According to DFT-r2SCAN, the (110) surface of RuCoGaGe [F-43m] (6.2 Å film) has a density of states within about 0.2 eV of the Fermi level of 0.664 states/eV per atom.
According to r2SCAN+rVV10, a MoCrCN(11-20) slab [P-3m1] (6.9 Å slab) (remark: doubtful) has a density of states within about 0.2 eV of the Fermi level of 0.406 states/eV per atom and a spin polarisation near the Fermi level of 17.24 %.
At the GAM level, a Sn5In2(100) slab [Immm] (8.5 Å slab) (remark: doubtful) shows a density of states within about 0.2 eV of the Fermi level of 0.403 states/eV per atom.
At the DFT-HSE06 level, an AlAg2Pd2(110) slab [I4/mmm] (4.1 Å slab) (remark: doubtful) shows a density of states within about 0.2 eV of the Fermi level of 0.300 states/eV per atom.
At the DFT-PBEsol level, a ZnCuPt2(11-20) slab [R-3m] (4.1 Å slab) shows a density of states within about 0.2 eV of the Fermi level of 0.966 states/eV per atom.
According to DFT-PBEsol, an α-Hf(0001) slab (10.0 Å slab) has a density of states within about 0.2 eV of the Fermi level of 1.274 states/eV per atom.
According to r2SCAN+rVV10, a CrMoTa2N4(11-20) slab [P-6m2] (4.2 Å slab) has a density of states within about 0.2 eV of the Fermi level of 0.558 states/eV per atom.
According to mBEEF, the (001) surface of rock-salt YS [Fm-3m] (13.6 Å film) has a density of states within about 0.2 eV of the Fermi level of 0.388 states/eV per atom.
According to TM, Au2Y3Ge4 [C2/m] has a density of states within about 0.2 eV of the Fermi level of 0.391 states/eV per atom.
According to DFT-HSE06, TaNb2Mo3 [Amm2] has a density of states within about 0.2 eV of the Fermi level of 0.587 states/eV per atom.
According to DFT-HSE06, PuCoC2 [Amm2] has a density of states within about 0.2 eV of the Fermi level of 0.076 states/eV per atom, a spin polarisation near the Fermi level of 81.78 % and a largest spin moment on one atom of 4.528 μB.
According to r2SCAN+SOC, an Al6Zn3La2(10-10) slab [P-62m] (13.4 Å slab) has a density of states within about 0.2 eV of the Fermi level of 0.481 states/eV per atom.
At the DFT-r2SCAN level, a (0001) film of VSn2 (about 7 Å thick, with Al for the outermost Sn) shows a density of states within about 0.2 eV of the Fermi level of 0.703 states/eV per atom, a spin polarisation near the Fermi level of 20.12 % and a largest spin moment on one atom of 2.883 μB.
According to DFT-HSE06, a (001) film of NiAu (about 14 Å thick) has a density of states within about 0.2 eV of the Fermi level of 0.225 states/eV per atom, a spin polarisation near the Fermi level of -4.15 % and a largest spin moment on one atom of 0.860 μB.
According to DFT-HSE06, the (100) surface of Zr2Ni2Sn [P42/mnm] (14.0 Å film) has a density of states within about 0.2 eV of the Fermi level of 0.483 states/eV per atom.
At the DFT-HSE06 level, an Al3PdZr2(10-10) slab [P6_3/mmc] (4.6 Å slab) shows a density of states within about 0.2 eV of the Fermi level of 0.687 states/eV per atom.
At the DFT-PBEsol level, a Bi2AgPt(10-10) slab [P-3m1] (3.8 Å slab) shows a density of states within about 0.2 eV of the Fermi level of 0.240 states/eV per atom.
At the DFT-r2SCAN level, a (0001) thin film of HfSi2 (~11 Å thick, outermost Hf replaced by Nb) shows a density of states within about 0.2 eV of the Fermi level of 0.569 states/eV per atom.
At the DFT (LDA) level, a NiRu4(001) slab [Immm] (13.1 Å slab) shows a density of states within about 0.2 eV of the Fermi level of 1.137 states/eV per atom.
According to SG4, a PtCs4O4(010) slab [C2/m] (9.9 Å slab) has a density of states within about 0.2 eV of the Fermi level of 1.301 states/eV per atom.
According to DFT-r2SCAN, a GaSc3(311) slab [Pm-3m] (7.8 Å slab) has a density of states within about 0.2 eV of the Fermi level of 1.394 states/eV per atom.
According to DFT-PBEsol, a SnRh2Ba(10-10) slab [P6_3/mmc] (3.9 Å slab) has a density of states within about 0.2 eV of the Fermi level of 1.070 states/eV per atom.
According to r2SCAN+D3(BJ)+SOC, the (010) surface of Mg4La2PtPd [Amm2] (4.3 Å film) (remark: doubtful) has a density of states within about 0.2 eV of the Fermi level of 0.552 states/eV per atom.
According to DFT (LDA), a (100) thin film of Al8Ru (t_film ≈ 13 Å, surface ∥ parent {110}_cubic) has a density of states within about 0.2 eV of the Fermi level of 0.430 states/eV per atom.
According to r2SCAN+SOC, the (11-20) surface of HfZrN [P3m1] (11.3 Å film) has a density of states within about 0.2 eV of the Fermi level of 0.646 states/eV per atom.
According to DFT-r2SCAN, an ordered In0.6Ga0.4Te(001) slab [I4/mmm] (15.0 Å slab) has a density of states within about 0.2 eV of the Fermi level of 0.423 states/eV per atom.
At the rev-vdW-DF2 level, RuTa5 [P4/mmm] shows a density of states within about 0.2 eV of the Fermi level of 0.725 states/eV per atom.
At the DFT-PBEsol level, Rh2Ta [Cmmm] shows a density of states within about 0.2 eV of the Fermi level of 0.491 states/eV per atom.
According to DFT-HSE06, a (100) thin film of CuPd2Fe (thickness ≈ 8 Å, indexed as {110} in the underlying tetragonal cell, Ag substituted for the outermost Cu) (remark: doubtful: the cells may be in different spin or electronic states, so their differences needn't come from the stated change) has a density of states within about 0.2 eV of the Fermi level of 0.192 states/eV per atom, a spin polarisation near the Fermi level of 10.24 % and a largest spin moment on one atom of 3.650 μB.
At the DFT-HSE06 level, a monoclinic V6C5(110) slab [C2/m] (12.5 Å slab) shows a density of states within about 0.2 eV of the Fermi level of 0.367 states/eV per atom.
At the DFT-PBEsol level, the (110) surface of ScIrCoGa [F-43m] (6.4 Å film) shows a density of states within about 0.2 eV of the Fermi level of 0.658 states/eV per atom.
According to DFT-HSE06, a Sn6CuLa2(010) slab [Amm2] (8.9 Å slab) has a density of states within about 0.2 eV of the Fermi level of 0.383 states/eV per atom.